r²SCAN+rVV10 run on BaAuZnSb2 (I-4m2) finished: magnetic moment per atom = 0.00 μB/atom
PBE run on TiPt (Cmcm) finished: magnetic moment per atom = 0.00 μB/atom
r2SCAN run on VGaB2 (P3m1) finished: magnetic moment per atom = 0.00 μB/atom
HSE06 run on PbCl2-type barium chlorobromide (Pnma) finished: magnetic moment per atom = 0.00 μB/atom
PBEsol run on AgCd2InSe4 (I-4) finished: magnetic moment per atom = 0.00 μB/atom
r2SCAN run on TlLuO2 (R-3m) finished: magnetic moment per atom = 0.00 μB/atom
r2SCAN run on Ca2Ni5B4 (C2/m) finished: magnetic moment per atom = 0.00 μB/atom
r²SCAN+rVV10 run on gadolinium(III) arsenate (GdAsO4) (Cmcm) (remark: the magnetic order is undecided) finished: magnetic moment per atom = 0.00 μB/atom
r2SCAN run on CrAs2O7 (C2) (remark: the magnetic order is undecided) finished: magnetic moment per atom = 0.20 μB/atom
PBE run on Cs2BaAsI (P4/nmm) finished: magnetic moment per atom = 0.00 μB/atom
r2SCAN run on lithium metagermanate (Li2GeO3) (C2) finished: magnetic moment per atom = 0.00 μB/atom
r²SCAN+D4 run on NbTeI3 (P2/c) finished: magnetic moment per atom = 0.00 μB/atom
PBE run on FeAu3Zn2 (P-3m1) finished: magnetic moment per atom = 0.00 μB/atom
r2SCAN run on Hf3Se (I-4) finished: magnetic moment per atom = 0.00 μB/atom
HSE06 run on Cu5Fe2Cr3O10 (C2/m) finished: magnetic moment per atom = 0.00 μB/atom
r²SCAN+U run on dibarium ferrite (Ba2Fe2O5) (R-3m) finished: magnetic moment per atom = 0.00 μB/atom